Y3Sb2P in Immm was studied in PW91 (remark: doubtful: it includes the strain energy of another functional's geometry), where its energy of mixing ΔE$_{mix}$ (reference states: YSb and YP, both in space group Fm$\bar{3}$m) equals 48.05 meV atom⁻¹.